Simulation summary

MS-PBEl gives tetragonal La$_{4}$SnPbGe$_{4}$ [P4/m, #83] a formation enthalpy of -0.8 eV atom⁻¹.
MACE-MPA-0 (machine-learned potential) predicts that rhombohedral BaNi$_{2}$Ge [R$\bar{3}$m, #166] has a formation enthalpy of -0.4 eV atom⁻¹.
HSE06 predicts that tetragonal RuIr$_{8}$ [I4/mmm, #139] (remark: doubtful: it includes the strain energy of another functional's geometry) has a formation enthalpy of 0.0 eV atom⁻¹.
LDA predicts that SrAuCuSi2 [I-4m2] (remark: doubtful: it includes the strain energy of another functional's geometry) has a formation enthalpy of -0.5 eV atom⁻¹.
TM gives a 2D slab of monoclinic PtSSe [Pm, #6] (1L) (remark: doubtful: it includes the strain energy of another functional's geometry) a formation enthalpy of -0.3 eV atom⁻¹.
r2SCAN predicts that hexagonal Mg$_{2}$Rh [P$\bar{6}$2m, #189] has a formation enthalpy of -0.4 eV atom⁻¹.
HSE06 gives zircon-type LuVO$_{4}$ a formation enthalpy of -3.1 eV atom⁻¹.
HSE06 predicts that orthorhombic Pb$_{6}$Te$_{3}$SeS$_{2}$ [Pmmm, #47] has a formation enthalpy of -0.5 eV atom⁻¹.